| Formula | Symmetry | Case | experiment | Functional | CBM depth below vacuum [eV] |
|---|---|---|---|---|---|
| GaAs | - | (110) facet, t_film = 16.1 Å | electron affinity 4.07 eV (single crystal, (110) face, photoelectric threshold minus gap) | WC | 4.0 |
| Li2Sr2CTe | No. 31 | (100) facet, t_film = 8.2 Å | - | DFT-LDA | 2.4 |